Calculated properties

Q: What does LDA give for Sc4InC2S [P-6m2]?
A: The electronic density of states near the Fermi level (within about 0.2 eV) is 0.398 states/eV per atom.

Task: estimate the GGA-PBEsol result for a (110) slab of TiRu (film thickness ~9 Å).
Answer: electronic density of states near the Fermi level (within about 0.2 eV) 0.698 states/eV per atom

Q: What does HSE03 give for a freestanding sheet of monoclinic Hf2TaS3Te3 [#8] (1-layer)?
A: The electronic density of states near the Fermi level (within about 0.2 eV) is 0.375 states/eV per atom.

Q: What does HSE06 give for a (010) slab of Ba5ZnIn2 (thickness ≈ 7 Å, indices referred to the ordered cell, Ca substituted for the outermost Ba)?
A: The electronic density of states near the Fermi level (within about 0.2 eV) is 0.582 states/eV per atom.

Task: estimate the LDA result for the (100) surface of YMn2B2 [I4/mmm] (5.1 Å film).
Answer: electronic density of states near the Fermi level (within about 0.2 eV) 0.943 states/eV per atom, spin polarization near the Fermi level -16.43 % and largest atomic spin magnetic moment 2.600 μ_B

Task: estimate the GGA-PBEsol result for the (100) surface of V7Rh [I4/mmm] (10.4 Å film).
Answer: electronic density of states near the Fermi level (within about 0.2 eV) 0.988 states/eV per atom

Task: estimate the r²SCAN result for the tetragonal ZrNi2Si2 (1 0 0) surface [#139] (11.2 Å thick layer).
Answer: electronic density of states near the Fermi level (within about 0.2 eV) 0.707 states/eV per atom

Q: What does GGA-PBEsol give for the (10-10) surface of SrPt2Ge [P63/mmc] (3.8 Å film) (remark: doubtful)?
A: The electronic density of states near the Fermi level (within about 0.2 eV) is 0.882 states/eV per atom.

Q: What does LDA give for a (100) slab of PdAu2Sn6 (thickness ≈ 10 Å, indices referred to the ordered cell, Ge substituted for the outermost Sn) (remark: doubtful)?
A: The electronic density of states near the Fermi level (within about 0.2 eV) is 0.563 states/eV per atom.

Task: estimate the GAM result for Ti4VPd3 [P4/mmm].
Answer: electronic density of states near the Fermi level (within about 0.2 eV) 1.155 states/eV per atom

Task: estimate the r²SCAN result for tetragonal Ru2CoAl2 [#139].
Answer: electronic density of states near the Fermi level (within about 0.2 eV) 0.338 states/eV per atom, spin polarization near the Fermi level -0.15 %, largest atomic spin magnetic moment 2.268 μ_B and orbital part of the moment on the most strongly magnetic element 0.071 μ_B

Task: estimate the GGA-PBEsol result for the trigonal V2W (10-10) surface [#164] (7.3 Å thick layer).
Answer: electronic density of states near the Fermi level (within about 0.2 eV) 1.275 states/eV per atom

Q: What does GGA-PBEsol give for a (010) slab of CaNiAl (around 8 Å in thickness, indices relative to the ordered structure's axes)?
A: The electronic density of states near the Fermi level (within about 0.2 eV) is 0.451 states/eV per atom.

Q: What does HISS give for a (110) slab of La8PtAu2 (around 10 Å in thickness, indices relative to the ordered structure's axes)?
A: The electronic density of states near the Fermi level (within about 0.2 eV) is 0.962 states/eV per atom.

Q: What does mBEEF give for the trigonal CoNiCuAl2 (11-20) surface [#156] (3.9 Å thick layer)?
A: The electronic density of states near the Fermi level (within about 0.2 eV) is 0.650 states/eV per atom.

Q: What does HSE06 give for the hexagonal Zr2NiAsP (11-20) surface [#194] (3.8 Å thick layer)?
A: The electronic density of states near the Fermi level (within about 0.2 eV) is 0.631 states/eV per atom.

Q: What does r2SCAN+D3(BJ)+SOC give for orthorhombic MgLa3Al [#63]?
A: The electronic density of states near the Fermi level (within about 0.2 eV) is 0.859 states/eV per atom.

Task: estimate the r2SCAN+rVV10 result for the cubic TaWCr2 (1 1 0) surface [#225] (4.3 Å thick layer).
Answer: electronic density of states near the Fermi level (within about 0.2 eV) 1.180 states/eV per atom

Task: estimate the HSE06 result for orthorhombic Au2In [#36].
Answer: electronic density of states near the Fermi level (within about 0.2 eV) 0.241 states/eV per atom

Task: estimate the GGA-PBEsol result for the rhombohedral BaSrF2 (11-20) surface [#166] (11.0 Å thick layer).
Answer: electronic density of states near the Fermi level (within about 0.2 eV) 0.321 states/eV per atom

Task: estimate the GGA-PBEsol result for the tetragonal Ta8Pd (1 0 0) surface [#139] (14.4 Å thick layer).
Answer: electronic density of states near the Fermi level (within about 0.2 eV) 0.975 states/eV per atom

Task: estimate the AM05 result for the tetragonal Ti2CoGa (1 1 0) surface [#123] (5.9 Å thick layer).
Answer: electronic density of states near the Fermi level (within about 0.2 eV) 0.830 states/eV per atom

Task: estimate the HSEsol result for the rhombohedral YNi4GaAl2 (10-10) surface [#166] (4.6 Å thick layer).
Answer: electronic density of states near the Fermi level (within about 0.2 eV) 0.414 states/eV per atom

Q: What does GGA-PBEsol give for the orthorhombic NbCo (0 1 0) surface [#62] (7.9 Å thick layer)?
A: The electronic density of states near the Fermi level (within about 0.2 eV) is 1.005 states/eV per atom.